At the HSE06 hybrid DFT level, Fe_i (intralayer) in free-standing monolayer 2H-MoTe2 (remark: not checked against measurements) shows a binding energy of the free neutral atom to the sheet (positive if bound) of 1.92 eV.
According to HSE06 hybrid DFT, Mn_i (intralayer) in free-standing monolayer 2H-WSe2 (remark: the same atoms are lower as another defect; not checked against measurements) has a binding energy of the free neutral atom to the sheet (positive if bound) of -1.62 eV.
According to r2SCAN+rVV10, In adatom on free-standing monolayer 2H-MoSe2 (remark: not checked against measurements) has a binding energy of the free neutral atom to the sheet (positive if bound) of 1.28 eV.
According to rev-vdW-DF2, an adatom of Mo on free-standing monolayer MoS2 (2H) under 2% biaxial tension (remark: the same atoms are lower as another defect; not checked against measurements) has a binding energy of the free neutral atom to the sheet (positive if bound) of 2.30 eV.
At the rev-vdW-DF2 level, K adatom on freestanding monolayer 1T-PtSe2 (remark: depends on the cell's size; a carrier spreads over the cell; not checked against measurements) shows a binding energy of the free neutral atom to the sheet (positive if bound) of 1.96 eV.